OsTcO6 (space group P4/mmm), pressurized to 4 GPa by r2SCAN -> D(E) averaged from about 0.2 eV below to about 0.2 eV above EF 0.278 states/eV per atom